DFT results

Compound & Symmetry & Case & Functional & Remark & Result \\
\hline
hexagonal tungsten monocarbide (WC) & #187 & bismuth diffusing by the vacancy mechanism, at a C lattice site with a paired C vacancy, rich limits bounded by the pure elements or by spontaneously forming vacancies, no competing compounds included & r²SCAN & this method missed its lab check; diffusion in real samples may be far faster & diffusion activation energy at the equilibrium vacancy concentration under W-rich conditions 6.16 eV; diffusion activation energy at the equilibrium vacancy concentration under C-rich conditions 6.62 eV \\
tetragonal Ru2Al3 & #139 & rhodium diffusing by the vacancy mechanism, Rh_Al + V_Al start, lowest-energy pair with Rh on the Ru site, rich limits from the elemental phases or spontaneous vacancy formation, competing phases ignored & r²SCAN & this method missed its lab check; an upper bound; diffusion in real samples may be far faster & diffusion activation energy at the equilibrium vacancy concentration under Ru-rich conditions 2.76 eV; diffusion activation energy at the equilibrium vacancy concentration under Al-rich conditions 4.03 eV \\
tetragonal Nb4N3 & #139 & silicon diffusing by the vacancy mechanism, at a Nb lattice site with a paired Nb vacancy, rich limits bounded by the pure elements or by spontaneously forming vacancies, no competing compounds included & optB86b-vdW on r2SCAN geometries & the same calculation in r2SCAN missed its lab check; diffusion in real samples may be far faster & diffusion activation energy at the equilibrium vacancy concentration under Nb-rich conditions 5.21 eV; diffusion activation energy at the equilibrium vacancy concentration under N-rich conditions 3.20 eV \\
tetragonal niobium trialuminide (NbAl3) & #139 & antimony diffusing by the vacancy mechanism, at an Al lattice site with a paired Al vacancy, rich limits bounded by the pure elements or by spontaneously forming vacancies, no competing compounds included & r²SCAN & this method missed its lab check; diffusion in real samples may be far faster & diffusion activation energy at the equilibrium vacancy concentration under Nb-rich conditions 2.18 eV; diffusion activation energy at the equilibrium vacancy concentration under Al-rich conditions 2.83 eV \\
PtAl2 & Fm-3m & Os migration by the vacancy mechanism, on Al's site, paired with a vacancy of Al, rich limits set by the pure elements or spontaneous vacancies, ignoring other compounds & RPBE on r2SCAN geometries & the same calculation in r2SCAN missed its lab check; diffusion in real samples may be far faster & diffusion activation energy at the equilibrium vacancy concentration under Pt-rich conditions 2.27 eV; diffusion activation energy at the equilibrium vacancy concentration under Al-rich conditions 3.59 eV \\
hexagonal elemental ruthenium (Ru) & #194 & rhodium diffusing by the vacancy mechanism, substitutional on the Ru site, paired with V_Ru & PBEsol on r2SCAN geometries & the same calculation in r2SCAN missed its lab check on differences between solutes & intrinsic diffusion activation energy (equilibrium vacancies) 5.34 eV; diffusion activation energy at constant vacancy concentration 2.30 eV \\
hexagonal niobium(III) nitride (NbN) & #187 & zirconium diffusing by the vacancy mechanism, at a Nb lattice site with a paired Nb vacancy, rich limits bounded by the pure elements or by spontaneously forming vacancies, no competing compounds included & r²SCAN & this method missed its lab check; diffusion in real samples may be far faster & diffusion activation energy at the equilibrium vacancy concentration under Nb-rich conditions 6.39 eV; diffusion activation energy at the equilibrium vacancy concentration under N-rich conditions 3.73 eV \\
tetragonal tungsten silicide (WSi2) & #139 & niobium diffusing by the vacancy mechanism, at a W lattice site with a paired W vacancy, rich limits bounded by the pure elements or by spontaneously forming vacancies, no competing compounds included & PBEsol on r2SCAN geometries & the same calculation in r2SCAN missed its lab check; may not be converged with the cell's size; a structure wasn't relaxed in its final electronic state; an upper bound; diffusion in real samples may be far faster & diffusion activation energy at the equilibrium vacancy concentration under W-rich conditions 10.03 eV; diffusion activation energy at the equilibrium vacancy concentration under Si-rich conditions 8.69 eV \\
hexagonal hafnium diboride (HfB2) & #191 & calcium diffusing by the vacancy mechanism, at a Hf lattice site with a paired Hf vacancy, rich limits bounded by the pure elements or by spontaneously forming vacancies, no competing compounds included & PBEsol on r2SCAN geometries & the same calculation in r2SCAN missed its lab check; may not be converged with the cell's size; diffusion in real samples may be far faster & diffusion activation energy at the equilibrium vacancy concentration under Hf-rich conditions 11.80 eV; diffusion activation energy at the equilibrium vacancy concentration under B-rich conditions 8.56 eV \\
cubic zirconium(IV) carbide (ZrC) & #225 & magnesium diffusing by the vacancy mechanism, at a Zr lattice site with a paired Zr vacancy, rich limits bounded by the pure elements or by spontaneously forming vacancies, no competing compounds included & r²SCAN & this method missed its lab check; a lower path may be missing; diffusion in real samples may be far faster & diffusion activation energy at the equilibrium vacancy concentration under Zr-rich conditions 10.89 eV; diffusion activation energy at the equilibrium vacancy concentration under C-rich conditions 9.75 eV \\
hexagonal Ta2AlC & #194 & hafnium diffusing by the vacancy mechanism, starting from an Hf_Al–V_Al pair, whose minimum-energy arrangement puts Hf on the Ta sublattice & r²SCAN & this method missed its lab check; diffusion in real samples may be far faster & activation energy of diffusion with equilibrium vacancies, referenced to bulk Al 4.21 eV \\
hexagonal titanium carbosilicide (Ti3SiC2) & #194 & gallium diffusing by the vacancy mechanism, substitutional on the Si site, paired with V_Si & r²SCAN & this method missed its lab check; diffusion in real samples may be far faster & activation energy of diffusion with equilibrium vacancies, referenced to bulk Si 2.93 eV \\
hexagonal vanadium(III) nitride (VN) & #187 & platinum diffusing by the vacancy mechanism, at a V lattice site with a paired V vacancy, rich limits bounded by the pure elements or by spontaneously forming vacancies, no competing compounds included & PBEsol on r2SCAN geometries & the same calculation in r2SCAN missed its lab check; a structure wasn't relaxed in its final electronic state; diffusion in real samples may be far faster & diffusion activation energy at the equilibrium vacancy concentration under V-rich conditions 7.03 eV; diffusion activation energy at the equilibrium vacancy concentration under N-rich conditions 4.28 eV \\
tetragonal iridium(IV) oxide (IrO2) & #136 & lanthanum diffusing by the vacancy mechanism, at an Ir lattice site with a paired Ir vacancy, rich limits bounded by the pure elements or by spontaneously forming vacancies, no competing compounds included & optB86b-vdW on r2SCAN geometries & the same calculation in r2SCAN missed its lab check; a structure wasn't relaxed in its final electronic state; diffusion in real samples may be far faster & diffusion activation energy at the equilibrium vacancy concentration under Ir-rich conditions 6.41 eV; diffusion activation energy at the equilibrium vacancy concentration under O-rich conditions 3.57 eV \\
cubic iridium (Ir) & #225 & osmium diffusing by the vacancy mechanism, substitutional on the Ir site, paired with V_Ir & r²SCAN & this method missed its lab check on differences between solutes & intrinsic diffusion activation energy (equilibrium vacancies) 4.85 eV; diffusion activation energy at constant vacancy concentration 3.20 eV \\
cubic rhodium aluminide (RhAl) & #221 & chromium diffusing by the vacancy mechanism, at a Rh lattice site with a paired Rh vacancy, rich limits bounded by the pure elements or by spontaneously forming vacancies, no competing compounds included & r²SCAN & this method missed its lab check; an upper bound; diffusion in real samples may be far faster & diffusion activation energy at the equilibrium vacancy concentration under Rh-rich conditions 5.33 eV; diffusion activation energy at the equilibrium vacancy concentration under Al-rich conditions 3.55 eV \\